First-principles data

* TaFeCa2O6 (R3): r²SCAN+U density ρ 5.77 g/cm3